Computed values

1. Ca2 Pd1 Se1 (R-3m): PBEsol formation enthalpy -1.14 eV/atom